Simulation summary

Compound; Symmetry; Functional; Density of states at the Fermi level with spin-orbit coupling [per eV per atom]
La₁₂Ni₆Sb; Im-3, no. 204; r2SCAN; 1.16